Sr3SbSe4 (space group I4/mmm) by r²SCAN+rVV10 → width of the photon-energy range with hyperbolic dispersion 1.82 eV, interband ε2 averaged over 800–2500 nm 0.33
Pd3AuSn6 (space group R-3m) by r2SCAN → width of the photon-energy range with hyperbolic dispersion 0.00 eV, interband ε2 averaged over 800–2500 nm 41
La2Pd3Ga5 (space group Ibam) by r2SCAN → width of the photon-energy range with hyperbolic dispersion 0.00 eV, interband ε2 averaged over 800–2500 nm 46
Mg8Au2In (space group C2/m) by r2SCAN → width of the photon-energy range with hyperbolic dispersion 0.00 eV, interband ε2 averaged over 800–2500 nm 57
Sc2AgAu2Zn3 (space group P-4m2) by r2SCAN → width of the photon-energy range with hyperbolic dispersion 0.00 eV, interband ε2 averaged over 800–2500 nm 36
Ca2RhZn3 (space group P63/mmc) by r2SCAN → width of the photon-energy range with hyperbolic dispersion 0.00 eV, interband ε2 averaged over 800–2500 nm 37
Ca2Rh4ZnGa3 (space group P-4m2) by r2SCAN → width of the photon-energy range with hyperbolic dispersion 0.00 eV, interband ε2 averaged over 800–2500 nm 44
MgZrPd2Ag2In2 (space group P-4m2) by r2SCAN → width of the photon-energy range with hyperbolic dispersion 0.00 eV, interband ε2 averaged over 800–2500 nm 37